Task: estimate the LDA on PBEsol geometries result for Ru36Ta54C10 as a non-crystalline solid (from a melt-quench simulation) (remark: a learned potential made the glass).
Answer: density of states at the Fermi level 0.72 states/(eV atom)

Task: estimate the PBEsol result for randomly placed F atoms on C sites in tungsten monocarbide in P-6m2 (2.9 defects per 100 lattice sites, i.e. 6% of the C sublattice).
Answer: density of states at the Fermi level 0.26 states/(eV atom)

Q: What does PBEsol on rescaled r²SCAN geometries give for a free-standing 0.42 nm thick (100) film of Cu3Al in Pmmn (2-layer slab, cell setting with a shorter than b)?
A: The density of states at the Fermi level is 0.428 states/(eV atom).

Task: estimate the LDA on PBEsol geometries result for Ti30Si45C25 as a non-crystalline solid (from a melt-quench simulation) (remark: some light atoms bonded to each other; not fully relaxed; a learned potential made the glass).
Answer: density of states at the Fermi level 0.44 states/(eV atom)